{"formula": "intermetallic Cu12AlZnBi2", "sg": "P-6m2", "xc": "PBEsol", "density of states within about 0.4 eV of the Fermi level [states/eV per atom]": 0.316}
{"formula": "Si2AsP", "sg": "Cm", "xc": "PET-OMat-S+D3(BJ) (machine-learned potential)", "bulk modulus [GPa]": 35}
{"formula": "intermetallic NbTiAl10", "sg": "P312", "case": "Zn_Al center (site 2 of 5), 1 out of 30", "xc": "LDA", "remark": "doubtful: it includes the strain energy of another functional's geometry", "substitution energy [eV]": 0.53}
{"formula": "calcium zinc nitride (Ca2ZnN2)", "sg": "I4/mmm", "xc": "PBE", "remark": "doubtful", "mean electronic relative permittivity": 6.315, "long-wavelength refractive index (mean over directions)": 2.513}
{"formula": "Cd2Mg5Hg3S8TeSe", "sg": "Pm", "xc": "TASK", "mean electron mass [m_e]": 0.28}
{"formula": "Cu2InAlO4", "sg": "C2/m", "xc": "PBEsol", "remark": "doubtful", "hole mass (harmonic mean over directions) [m_e]": 2.954}
{"formula": "niobium (Nb)", "case": "(110) slab, ≈12 Å thick, Nb → Mn substitution at the outermost Nb sites", "xc": "PBE", "net moment [μB/atom]": 1.39}
{"formula": "CoBr2Cl", "sg": "Cmcm", "xc": "GW (G₀W₀@PBE)", "calculated band gap [eV]": 1.30}
{"formula": "yttrium bromide (YBr3)", "sg": "C2/m", "case": "2D sheet, 1L", "xc": "PBE+D3(BJ)", "cleavage energy [J/m2]": 0.17}
{"formula": "NaLiSi4N6", "sg": "Cm", "xc": "PET-MAD-S 1.6 (machine-learned potential)", "volume [Å³/atom]": 10.2}
{"formula": "barium zirconium titanium oxide (Ba2ZrTiO6)", "sg": "Amm2", "case": "Ga_Ti center, 1 out of 4", "xc": "RPBE", "remark": "doubtful", "net spin moment of the cell [μB]": 0.350, "largest spin moment on one atom [μB]": 0.040}
{"formula": "tungsten molybdenum sulfide (WMoS4)", "case": "Ga_W center in a sheet, 25% Ga doping", "xc": "TPSS", "remark": "doubtful: the moment doesn't fit the electron count, so bands are partly filled on this k-mesh", "net spin moment of the cell [μB]": 0.556, "largest spin moment on one atom [μB]": 0.117}